We ran r2SCAN on HSE06 geometries on the (La_Al–La_Al) defect complex in α-aluminium oxide (charge +1, spin 1/2, about C1 symmetry, nucleus: Al with 6 O at 1.81 to 1.97 Å, 1.97 Å from the atom with the most spin) (remark: the isotropic part lacks core polarization) and found that its ²⁷Al isotropic hyperfine coupling constant is -8.63 MHz and its axial part b of the aluminum-27 hyperfine interaction (A∥ = A_iso + 2b) is 1.79 MHz.
We ran DD-PBE0 on HSE06 geometries on the (Sc_Al–H_i) defect complex in aluminium nitride (AlN) (charge 0, spin 1/2, about Cs symmetry, nucleus: Al with 4 N at 1.87 to 1.89 Å, 3.98 Å from the atom with the most spin) (remark: this charge is never the stable one; the isotropic part lacks core polarization) and found that its ²⁷Al isotropic hyperfine coupling constant is 25.2 MHz and its axial part b of the aluminum-27 hyperfine interaction (A∥ = A_iso + 2b) is 2.59 MHz.